Simulation summary

When S4 Si1 Tl4 [P2₁/c, no. 14] is calculated with r2SCAN+rVV10, the net moment is 0.00 μB/atom.
When La2 O4 Si1 Te1 [Pbcm, no. 57] is calculated with r²SCAN, the net moment is 0.00 μB/atom.
We ran r2SCAN+rVV10 on H7 Sr2 Y1 [Immm, no. 71] and found that its net moment is 0.00 μB/atom.
When double perovskite Sr₂MgMoO₆ [I4/m, no. 87] is calculated with r²SCAN, the net moment is 0.00 μB/atom.
We ran r2SCAN+rVV10 on Ga1 K1 Te2 [I4̄2d, no. 122] and found that its net moment is 0.00 μB/atom.
When F1 H5 K1 Na5 [C2/m, no. 12] is calculated with r2SCAN+rVV10, the net moment is 0.00 μB/atom.
When Bi1 Cs2 Nb5 O15 [P4bm, no. 100] is calculated with HSE06, the net moment is 0.00 μB/atom.
When Li2Zn2SiTe5 [C2] is calculated with r²SCAN, the net moment is 0.00 μB/atom.
We ran r²SCAN on Be1 S2 [Pa3̄, no. 205] and found that its net moment is 0.00 μB/atom.
When Li2 Np1 S3 [Cmmm, no. 65] is calculated with r²SCAN, the net moment is 0.00 μB/atom.
We ran r²SCAN on Al1 Ba1 Pt1 Si2 [I4mm, no. 107] and found that its net moment is 0.00 μB/atom.
We ran r²SCAN on Ca1 Cu2 Li1 Sb2 [P3̄m1, no. 164] and found that its net moment is 0.00 μB/atom.
We ran r2SCAN+D4 on F1 O2 Sb1 [C2/c, no. 15] and found that its net moment is 0.00 μB/atom.
When Ge2 Ti3 [P4/mbm, no. 127] is calculated with r²SCAN, the net moment is 0.00 μB/atom.
When O3 Re1 [P6₃22, no. 182] is calculated with r²SCAN, the net moment is 0.00 μB/atom.
When Ca4 F12 K1 Tl3 [Pm, no. 6] is calculated with r²SCAN, the net moment is 0.00 μB/atom.
When Hf3 Sc2 Si3 [P6₃/mcm, no. 193] is calculated with r²SCAN, the net moment is 0.00 μB/atom.
We ran r2SCAN+rVV10 on As2 Cd1 La1 Na1 [Cmc2₁, no. 36] and found that its net moment is 0.00 μB/atom.
We ran r2SCAN+rVV10 on CsRbF2 [Fm-3m] and found that its net moment is 0.00 μB/atom.
When CuAu4 [I4/m] is calculated with r²SCAN, the net moment is 0.00 μB/atom.
When Li1 Os2 Rh2 [R3̄m, no. 166] is calculated with r²SCAN, the net moment is 0.00 μB/atom.
We ran r²SCAN on Ba2PdH5 [I4mm] and found that its net moment is 0.00 μB/atom.
We ran r2SCAN+rVV10 on Al1 F2 H2 K1 [P4/mmm, no. 123] and found that its net moment is 0.00 μB/atom.
When CsVO2(SeO3) [P21] is calculated with r²SCAN, the net moment is 0.00 μB/atom.